Computed values

1. Mg1 N2 Si1 in P3m1: SevenNet-l3i5 (machine-learned potential) formation energy -0.85 eV per atom
2. Al1 As1 Nb6 in Pm-3: PBEsol formation energy -0.31 eV per atom